Calculated properties

According to r2SCAN, Ga₂Au₂CaLa [No. 12] has a density of states within about 0.4 eV of the Fermi level of 0.640 states/eV per atom.

At the HSE06 level, the (100) surface of RuTa₈ [No. 139] (9.7 Å thin film) shows a computed band gap of 0.00 eV.

According to HSE06, a Ni-on-Cu substitution (Ni_Cu) in CuAuV₄C₂ [No. 187] (substituted fraction x = 1/4) has a substitution energy of -0.26 eV.

At the B3LYP level, a neutral N vacancy (site 3 of 8) in In2GaAl5N8 [Cm] (32-atom cell) shows a computed gap between filled and empty levels of 0.000 eV.